DFT-PBE run on PtGeNi2Si4 (P2/m) finished: mean distance from the Ge site to its 10 nearest neighbours = 2.828 Å